HSE06+rVV10 on r2SCAN+rVV10 geometries predicts that one Al atom on free-standing monolayer 1T-HfS2 with two S vacancies, one in each face and as close as they can be (remark: the same calculation in r2SCAN+rVV10 missed its lab check) has a binding energy (at its deepest site, against the free atom, positive if bound) of 2.94 eV, an energy relative to the free atom (at the transition state for passing through) of -2.20 eV, an energy relative to an adatom on the pristine sheet (at its deepest site) of -0.58 eV and an energy relative to an adatom on the pristine sheet (at the transition state for passing through) of 0.15 eV.
PBEsol + Landauer transport predicts that the Σ9(221)[11̄0] STGB in CsCl-type NiAl with Si substituted for Ni (4.06 solute atoms per nm²) (remark: the same calculation in r2SCAN missed its lab check on pure metals' clean boundaries; a lower structure may exist; may not be converged) has a specific resistance added to the clean boundary's of 0.010 fΩ m², a specific resistance of 1.08 fΩ m², a mean electron reflection probability of 53.3 % and a Landauer conductance per area of 0.4962 ×10¹⁵ S/m².
harmonic transition-state theory on optB88-vdW//rev-vdW-DF2 gives the surface reaction Ti(cyclo[CCHCHCHCHCH])(C₆H₆)(ads) → Ti(C₆H₆)(ads) + cyclo[CCHCHCHCHCH](ads) on TiN(100) with N/Ti termination (remark: the same calculation in rev-vdW-DF2 missed its lab check on barriers) a log10 of the forward rate constant in s⁻¹ (200 °C) of -1.0, a log10 of the forward rate constant in s⁻¹ (300 °C) of 1.5, a log10 of the forward rate constant in s⁻¹ (400 °C) of 3.2 and a log10 of the backward rate constant in s⁻¹ (300 °C, per site at unit coverages) of 11.5.
a mean-field microkinetic model on optB88-vdW//rev-vdW-DF2 (worse than guessing on published processes) gives thermal Rh ALD (precursor: Rh(C₂H₄)₂(acac), reactant: CH₃OH, substrate: Rh(211)) (doses: 10 Pa for 2 s then 100 Pa for 10 s, with 5 s purges, acac: acetylacetonate) (remark: this model missed its lab check; every site acts as a step edge in the model; the model has no sink for the precursor's carbon, so any that stays limits growth; saturation is unsure, as dense layers rebuild the surface; no growth of Rh, with solid C favoured; that may be false, as this functional puts deposition too far uphill) a net Rh growth per cycle (100 °C) of 0.00 atoms/nm², a net Rh growth per cycle (200 °C) of 0.00 atoms/nm², a net Rh growth per cycle (300 °C) of 0.00 atoms/nm² and a net Rh growth per cycle (400 °C) of 0.00 atoms/nm².
r2SCAN+rVV10 gives single-layer MoS₂ with 1.4 adsorbed H atoms per nm² (1.40 nm² cell) a mean Bader charge (added H bonded to 1 S) of 0.02 e and a mean H-S bond length (added H bonded to 1 S) of 1.399 Å.
HSE06 on r2SCAN+rVV10 geometries gives wurtzite GaN with Sc on 33.3% of the cation sites ((0001) film at 0% biaxial strain, one quasi-random Ga32Sc16N48 cell, uniform polarization reversal through the layered hexagonal structure) a calculated band gap (at the transition state) of 3.25 eV.
LAK + Landauer transport gives the (213̄3) TB in TaN (WC structure) (remark: the same calculation in r2SCAN missed its lab check on pure metals' clean boundaries; a lower structure may exist; sensitive to the cell, as the crystal has few channels) a specific resistance of 87.0 fΩ m², a mean electron reflection probability of 67.8 % and a Landauer conductance per area of 0.007801 ×10¹⁵ S/m².
r2SCAN meta-GGA gives an O atom (bonded to 1 In, 1 Ga and 2 Zn at 1.92 to 2.11 Å) in a-InGaZnO (In:Ga:Zn = 2:1:1) (defect-free, quenched sample 1) (remark: such values missed their lab check; a learned potential made the glass) a quadrupole coupling C_Q of ¹⁷O of 2.88 MHz and a field-gradient asymmetry η of 0.64.
r2SCAN meta-GGA gives an O atom (bonded to 2 Ga and 1 Zn; 2.80 Å from the defect) at interstitial H (charge -1; as a hydroxyl; nearest metals Ga at 2.4 Å, Zn at 2.5 Å, Zn at 2.5 Å, Ga at 2.8 Å and In at 3.0 Å) in a-InGaZnO (In:Ga:Zn = 1:4:1) (remark: not checked against measurements; a learned potential made the glass; it may ionize in a larger cell; metals trap two of the electrons, and in HSE06 such forms are almost never as stable as charge +1; without the cell's charged background, about 0.2 eV higher per unit of positive charge; with the core hole its sign may differ) an initial-state O 1s binding-energy shift (relative to its element's mean in the defect-free film) of -0.02 eV and an initial-state O 1s binding-energy shift (relative to the same atom without the defect) of 0.01 eV.
HSE06 hybrid DFT predicts that V_O+H+F near the interface of amorphous SiO₂ on amorphous InGaZnO₄ (5.6 Å into the amorphous SiO2 from interface 1) (remark: one site in one model; one charge is only metastable; this method missed its lab check) has a transition level above valence band of amorphous InGaZnO4 (+2/0) of 3.77 eV.
transition-state theory on r2SCAN+rVV10 (no better than guessing on published processes) predicts that the initial uptake of MoO2Cl2 after the inhibitor (dimethylamino)trimethylsilane (100 Pa; a layer with a one-molecule gap in each cell wherever it stays) on Si(100)-(2×1), with one OH and one H on each dimer, and every OH on the same side of the row versus amorphous HfO2 with 6.7 OH per nm² (precursor at 10 Pa) (remark: this method missed its lab check on sticking probabilities; first steps on ideal surfaces, not a film's selectivity; one patch of a glass that a learned potential made; this approach missed its lab check on selectivity; uptake on hydroxylated Si is rough) has a log10 of the uptake rate on hydroxylated Si over that on HfO2 (250 °C) of -5.7.
optB88-vdW//rev-vdW-DF2 predicts that the decomposition of SiH₄* to SiH₃* and H* on the Sc/Si-terminated (010) surface of ScSi indexed with c < a < b (remark: the same calculation in rev-vdW-DF2 missed its lab check) has an activation barrier from the adsorbed reactant of 0.30 eV and an energy of the transition state relative to the gas-phase reactant of -0.81 eV.
PBE0-D3(BJ)//ωB97X-D3(BJ) gives the gas-phase ion-pair formation e⁻ + GaMe2(NiPr2) → GaMe(NiPr2)⁺ + CH3⁻ + e⁻ (remark: not checked against measurements) a thermochemical threshold energy at 0 K of 8.67 eV.
HSE06 on r2SCAN+rVV10 geometries gives ZrO₂ in the antipolar Pbca structure, dual-substituted on the cation sublattice with 3.12% Al and 3.12% Ta (stress-free, one quasi-random Zr30AlTaO64 cell) (remark: not checked against measurements) a highest filled level relative to the polar Pca21 phase's (aligned at the anions) of -0.09 eV and a lowest empty level relative to the polar Pca21 phase's (aligned at the anions) of -0.13 eV.
r2SCAN+rVV10 gives the reaction [C11H19O2]* + HfCl4 → Cl* + [C11H19O2]HfCl3 at a full inhibitor layer of 2,2,6,6-tetramethyl-3,5-heptanedione (enol) (bound by Hthd + OH* → C11H19O2* + H2O; 1.4 per nm²) on OH-terminated amorphous SiO₂ (4.1 OH nm⁻²) (1.45 nm² cell) (remark: an unconfirmed saddle; one patch of a glass that a learned potential made; the reference layer relaxed to a lower form; the slab has a lower form) a reacting Hf-O distance at the transition state of 2.49 Å, a reacting Cl-Si distance at the transition state of 2.38 Å, a reacting Hf-Cl distance at the transition state of 2.51 Å and a reacting O-Si distance at the transition state of 1.98 Å.
r2SCAN+rVV10 predicts that the reaction [C4H12NSi]* + Mo(NtBu)2(NMe2)2 → NMe2* + [C4H12NSi]Mo(NtBu)2(NMe2)* (Mo(NtBu)2(NMe2)2 = bis(tert-butylimido)bis(dimethylamido)molybdenum) at a full inhibitor layer of bis(dimethylamino)dimethylsilane (bound by SiMe2(NMe2)2 → SiC4H12N* + C2H6N*; 1.3 per nm²) on bare W(110) surface (1.48 nm² cell) (remark: not checked against measurements) has a reaction energy (from the separated reactants to the adsorbed products) of 0.28 eV.